When the reaction Br* + H* → HBr(g) (recombinative desorption) at the two atoms of one dimer (Ge-Br and Ge-H) on otherwise Cl-passivated Si(001)-(2 × 1) surface (simulation box cross-sectional area: 2.36 nm2) is calculated with transition-state theory on rev-vdW-DF2//r²SCAN+rVV10 (remark: r2SCAN+rVV10 missed its lab check on barriers; the products lie above the transition state), the log₁₀(k/s⁻¹) for barrier crossing at 400 °C is 2.4, the log₁₀(k/s⁻¹) for barrier crossing at 600 °C is 4.9, the log₁₀(k/s⁻¹) for barrier crossing at 800 °C is 6.5 and the log₁₀(k/s⁻¹) for barrier crossing at 1000 °C is 7.6. When the reaction O-H* + (O)2WCl3* → (O)3WCl2* + HCl (later ligand exchange; following O-H* + WCl5 → O-WCl4* + HCl and then O-H* + O-WCl4* → (O)2WCl3* + HCl; the grafted W is bonded to two O of the surface) on a-SiO2 with 4.1 OH/nm² (slab model with a 1.45 nm² lateral cell) is calculated with transition-state theory on rev-vdW-DF2//r²SCAN+rVV10 (remark: r2SCAN+rVV10 missed its lab check on barriers; may be largely strain; one patch of a glass that a learned potential made), the log10 of the rate constant in s⁻¹ at 100 °C is -1.7, the log10 of the rate constant in s⁻¹ at 200 °C is 1.2, the log10 of the rate constant in s⁻¹ at 300 °C is 3.2 and the log10 of the rate constant in s⁻¹ at 400 °C is 4.5. We ran transition-state theory on RPBE//r²SCAN+rVV10 on the reaction PH2C(CH3)3(g) → PHC(CH3)3* + H* (dissociative adsorption) at the two atoms of one dimer (bare Si and bare Si) on 2×1-reconstructed clean Si(001) (slab model with a 2.36 nm² lateral cell) (remark: r2SCAN+rVV10 missed its lab check on barriers) and found that its log10 of the rate constant in s⁻¹ from the adsorbed state at 400 °C is 9.3, its log10 of the rate constant in s⁻¹ from the adsorbed state at 600 °C is 10.2, its log10 of the rate constant in s⁻¹ from the adsorbed state at 800 °C is 10.7 and its log10 of the rate constant in s⁻¹ from the adsorbed state at 1000 °C is 11.1.